DFT results

formula; symmetry; functional; formation energy from the elements [eV atom⁻¹]
V3NiSi4; R3; PET-OMat-S (machine-learned potential); -0.43